Q: What does RPBE on rescaled PBEsol geometries give for the step along [011] on the (100) surface of Pt (Fm-3m) (unreconstructed, one layer high, from the vicinal (3 -1 1) surface with terraces 4.2 Å wide) (remark: the same calculation in r2SCAN+rVV10 missed its lab check)?
A: The E_step per period along the step is 72 meV and the step line energy is 25.5 meV/Å.

Task: estimate the RPBE on rescaled PBEsol geometries result for the step running along the [1-10] direction on the (110) facet of Ir (Fm-3m, No. 225) (vicinal model: unreconstructed (3 3 -1), single-height steps, terrace width = 5.8 Å) (remark: the same calculation in r2SCAN+rVV10 missed its lab check; not converged with the slab's thickness or the k-mesh; the unreconstructed terrace may be unstable against steps).
Answer: E_step per period along the step -103 meV and step line energy -37.4 meV/Å

Task: estimate the r²SCAN+rVV10 on rescaled PBEsol geometries result for the step running along the [-12-10] direction on the (10-10) facet of Co (P6₃/mmc, No. 194) (one-layer step derived from non-reconstructed vicinal (30-31), 11.9 Å terraces capped by a narrowly spaced plane pair, energetically preferred edge termination at the PBEsol level, its lowest-coordination site being Co with 8 nearest neighbors) (remark: this method missed its lab check).
Answer: E_step per period along the step 320 meV and step line energy 129.6 meV/Å

Q: What does LDA on rescaled PBEsol geometries give for the step running along the [010] direction on the (100) facet of Ni (Fm-3m, No. 225) (vicinal model: unreconstructed (301), single-height steps, terrace width = 5.2 Å) (remark: the same calculation in r2SCAN+rVV10 missed its lab check)?
A: The E_step per period along the step is 429 meV and the step line energy is 125.2 meV/Å.